Al1 Ge1 La1 (P63/mmc) was studied in rVV10, where its density of electronic states g(E) within roughly 0.4 eV on either side of the Fermi level equals 0.432 states/eV per atom.

An antimony-for-arsenic substitution (Sb_{As}) (site 3 of 3) in Al7 As5 P2 (Imm2) (1/10 substitution) was studied in LAK (remark: doubtful: it includes the strain energy of another functional's geometry), where its substitution energy E_sub equals 1.06 eV.

Within PBEsol, neutral carbon in an interstitial position (C_{i}) in N4 Ta2 Y1 (Cmcm) (42-atom cell, chemical potentials of the pure elements) is found to have a formation enthalpy of 2.79 eV.

Ir substituting for Co in Ti4Co (I4/m) (1 in 5) was studied in HSEsol, where its density of electronic states g(E) within roughly 0.4 eV on either side of the Fermi level equals 0.809 states/eV per atom.

Within PBEsol, Al4 Ir1 Rh2 (Cmmm) is found to have a formation energy from the elements of -0.88 eV/atom.

Within r2SCAN, As1 C6 Sb1 Ti8 (P2/m) is found to have a crystallographic density Dx of 5.531 g cm⁻³, a nearest-neighbor distance averaged over all atoms of 2.202 angstrom, a unit-cell edge length a of 5.430 angstrom, a b-axis length of 3.143 angstrom, a c-axis length of 11.60 angstrom and a conventional unit cell angle β of 98.82 deg.

Cr1 Te4 V4 (I4/m) was studied in PBEsol, where its formation energy from the elements equals -0.27 eV/atom.

Within r2SCAN, a neutral vacancy on the cobalt sublattice (V_{Co}) in Co1 Ti2 W1 (P4/mmm) (32-atom simulation cell) is found to have a density of electronic states g(E) within roughly 0.4 eV on either side of the Fermi level of 0.864 states/eV per atom, an electron spin polarization in an energy window around EF of 5.76 % and a maximum site-projected spin moment of 1.236 μB.

Within HSE06, B8 Co7 Ni1 (Pm) (remark: doubtful: the average over energy may be far from the value at the Fermi level itself, and can even change the other way) is found to have a density of electronic states g(E) within roughly 0.4 eV on either side of the Fermi level of 0.165 states/eV per atom.

Within PET-OMat-S (machine-learned potential), Rh2 Ru1 Sn3 U3 (P-6) is found to have a compression modulus of 124 GPa.

Neutral carbon in an interstitial position (C_{i}) in Cr1 Mo1 N4 W2 (P-6m2) (32-atom simulation cell) was studied in r²SCAN+SOC, where its density of electronic states g(E) within roughly 0.4 eV on either side of the Fermi level equals 0.493 states/eV per atom.

A two-dimensional crystal of Bi2 I2 S1 Te1 (Pm) (3 ML) was studied in HSE06+D3 (remark: doubtful), where its CBM depth below vacuum equals 5.38 eV.

A neutral vacancy on the lead sublattice (V_{Pb}) (next to 2 Se and 4 Te) in Pb3 Se1 Sn3 Te5 (P2/m) (24-atom cell, chemical potentials of the pure elements) was studied in SOGGA11, where its formation enthalpy equals 1.48 eV.

Ta3NbP4 (Cm) was studied in r2SCAN, where its density of electronic states g(E) within roughly 0.4 eV on either side of the Fermi level equals 0.445 states/eV per atom and its ΔH_mix relative to TaP (Cmcm) and NbP (Cmcm) equals 0.373 meV atom⁻¹.

Within LDA, a neutral vanadium antisite on the bismuth site (site 2 of 2) in Bi4 O11 V2 (P-1) (34-atom cell, chemical potentials of the pure elements) (remark: doubtful: it includes the strain energy of another functional's geometry) is found to have a formation enthalpy of -1.45 eV.

Co1 Ge2 Ti2 (100) (P4/mbm) (6.1 Å thick film) was studied in HSE06, where its density of electronic states g(E) within roughly 0.2 eV on either side of the Fermi level equals 0.694 states/eV per atom.

A neutral vacancy on the iron sublattice (V_{Fe}) in Co1 Fe1 Ni5 Pt1 (P4/mmm) (32-atom cell, chemical potentials of the pure elements) was studied in r2SCAN (remark: doubtful: it includes the strain energy of another functional's geometry), where its formation enthalpy equals 2.13 eV.

Within LDA, Bi2 La6 Zn1 (P-62m) is found to have a density of electronic states g(E) within roughly 0.4 eV on either side of the Fermi level of 1.358 states/eV per atom.

Within r²SCAN+rVV10, Hf1 Ni1 Rh1 Zn1 (100) (I-4m2) (8.1 Å thick film) is found to have a density of electronic states g(E) within roughly 0.2 eV on either side of the Fermi level of 0.550 states/eV per atom.

Ru6 Ta2 Ti3 W1 (Immm) was studied in PBEsol, where its formation energy from the elements equals -0.44 eV/atom.

A neutral yttrium antisite on the silver site (Y_{Ag}) in Ag1 Pd5 Y2 (I4/mmm) (32-atom cell, chemical potentials of the pure elements) was studied in r²SCAN+SOC (remark: doubtful: it includes the strain energy of another functional's geometry), where its formation enthalpy equals 1.21 eV.

A neutral vacancy on the oxygen sublattice (V_{O}) (site 7 of 9) in K3 Nb2 O9 Ta1 (Pm) (30-atom cell, chemical potentials of the pure elements) was studied in LDA (remark: doubtful: it includes the strain energy of another functional's geometry), where its formation enthalpy equals 5.53 eV.

A (110)-oriented film of In3 Zr5 (t_film ≈ 8 Å, surface ∥ parent {101}_tet, Al replacing the outermost In) was studied in HSE12, where its calculated band gap equals 0.00 eV.

An antimony-for-tin substitution (Sb_{Sn}) in a sheet of Nb1 S6 Sn2 (1/8 substitution) was studied in LDA, where its density of electronic states g(E) within roughly 0.4 eV on either side of the Fermi level equals 0.225 states/eV per atom.

Within r2SCAN, Ag4 Au5 Ge1 (101) (P4/mmm) (11.4 Å thick film) is found to have a workfunction of 4.61 eV.

As3 B1 Ga4 Sb2 (R3m) was studied in HISS, where its calculated Eg^dir equals 0.724 eV and its hole effective mass (harmonic mean over directions) equals 0.182 m₀.

Te substituting for Hf in HfGeO4 (I41/a) (1 in 4) was studied in DD-RSH-CAM, where its calculated widest DOS gap near the Fermi level EF equals 5.756 eV and its calculated electronic gap between occupied and empty levels equals 5.756 eV.

Within r2SCAN, a lithium-for-silver substitution (Li_{Ag}) in Ag1 Al3 Ba2 Zn4 (P-4m2) (1/4 substitution) is found to have a unit-cell edge length a of 4.651 angstrom, a c-axis length of 10.53 angstrom, an avg. dopant–NN distance (4 neighbors) of 2.682 angstrom and a per-atom volume change ΔV/V0 of 0.140 %.

Cr2 V1 (Cmcm) was studied in r2SCAN (remark: doubtful: the reference from which the result counts may be unsound), where its formation energy from the elements equals 0.09 eV/atom.

Within r2SCAN, a neutral vacancy on the cadmium sublattice (V_{Cd}) in ordered Cd0.25Zn0.75S0.5Se0.5 (R3m) (32-atom simulation cell) is found to have an average nearest-neighbor outward relaxation at the defect site of -0.151 angstrom and a largest displacement of a host atom of 0.166 angstrom.

The (110) surface of KNa2P (Fm-3m) (10.1 Å film) was studied in HSE12s, where its calculated band gap equals 0.65 eV.

Ir4 Nb5 Rh1 (101) (P4/mmm) (5.6 Å thick film) was studied in r2SCAN, where its density of electronic states g(E) within roughly 0.2 eV on either side of the Fermi level equals 0.921 states/eV per atom.